Calculated properties

Formula, Space group, Case, Method, Remark, Result
InGaSeTe, "P-3m1, trigonal", +2% biaxial strain in the (0001) plane, optB88-vdW, -, "energy relative to the unstrained cell 5.280 meV/atom; mean in-plane stress, positive in tension 1.303 GPa"
orthorhombic Sb2Se3, "Pnma, orthorhombic", -2.25% biaxial strain in the (100) plane, r2SCAN+D3(BJ), -, "energy relative to the unstrained cell 6.822 meV/atom; mean in-plane stress, positive in tension -1.761 GPa"
MgMnGe, P4/nmm, -0.75% uniaxial strain along [001], PET-OMat-S (machine-learned potential), -, "energy relative to the unstrained cell 0.331 meV/atom; uniaxial stress, positive in tension -0.902 GPa"
LaN3O6, "R3m, rhombohedral", "-3.6% biaxial strain in the (0001) plane, other dimensions held", MACE-MPA-0 (machine-learned potential), doubtful: it relaxed to a cell whose proportions differ from the given one's by over 8%, "energy relative to the unstrained cell 13.43 meV/atom; mean in-plane stress, positive in tension -4.586 GPa"